Calculated properties

Si2N2O (space group Cmc21), F on O's site next to a vacancy of Si, charge -1, spin 1, about C1 symmetry, nucleus: N with 2 Si at 1.68 to 1.69 Å, with the most spin by hybrid DFT (HSE06) => a_iso(¹⁴N) 24.9 MHz, ¹⁴N anisotropic hyperfine constant b (A∥ = a + 2b) 18.5 MHz, C_Q(¹⁴N) 5.34 MHz, asymmetry parameter η 0.65, net unpaired spin inside the atomic Voronoi polyhedron 0.794 electrons, local s-channel spin population (PAW-sphere projection) 0.028 electrons
α-quartz SiO2 (space group P3221), Mg on Si's site next to N on O's site, charge -1, spin 1, about C1 symmetry, nucleus: N with 1 Si at 1.76 Å and 1 Mg at 2.12 Å, part of the defect and with the most spin by DD-PBE0 on HSE06 geometries => a_iso(¹⁴N) 20.1 MHz, ¹⁴N anisotropic hyperfine constant b (A∥ = a + 2b) -22.2 MHz, C_Q(¹⁴N) -5.64 MHz, net unpaired spin inside the atomic Voronoi polyhedron 1.852 electrons
wurtzite gallium nitride, H_i defect, charge 0, spin 1/2, about C3v symmetry, nucleus: N with 4 Ga at 1.94 to 1.98 Å and 1 H at 2.14 Å, 2.14 Å from the atom with the most spin, mean of 3 alike by hybrid DFT (HSE06) (remark: this charge is never the stable one) => a_iso(¹⁴N) 18.1 MHz, ¹⁴N anisotropic hyperfine constant b (A∥ = a + 2b) 3.31 MHz, C_Q(¹⁴N) 0.17 MHz, asymmetry parameter η 0.18, net unpaired spin inside the atomic Voronoi polyhedron 0.062 electrons, local s-channel spin population (PAW-sphere projection) 0.007 electrons
beta-silicon nitride, nearest-neighbor B_Si–C_N pair, charge -1, spin 1/2, on the N site with 3 Si at a mean 1.73 Å, about Cs symmetry, nucleus: N with 3 Si at 1.73 to 1.74 Å, 2.86 Å from the atom with the most spin, mean of 2 alike by hybrid DFT (HSE06) => a_iso(¹⁴N) 6.19 MHz, ¹⁴N anisotropic hyperfine constant b (A∥ = a + 2b) 2.84 MHz, C_Q(¹⁴N) -2.09 MHz, asymmetry parameter η 0.07, net unpaired spin inside the atomic Voronoi polyhedron 0.051 electrons, local s-channel spin population (PAW-sphere projection) 0.003 electrons